Computed values

Ru(0001) (clean surface), surface Ru atom (bonded to 9 Ru, and to Si of the adsorbate; level with the adsorbate-free surface's top heavy atom; one of 2 alike) beside intact adsorbed SiH2, coverage 0.99 per nm²
functional: PBEsol ΔSCF on r2SCAN+rVV10 geometries
remark: its lab check passed, but had no case like this; partly dissociated, with a bond stretched by over 18%; at best metastable, as a reacted form is lower
Ru 3d5/2 XPS peak position on a Fermi-referenced binding-energy scale calibrated with one measured line: 279.60 eV
ruthenium 3d5/2 core-electron binding energy shift (ΔCEBE) from the same level in the substrate: -0.39 eV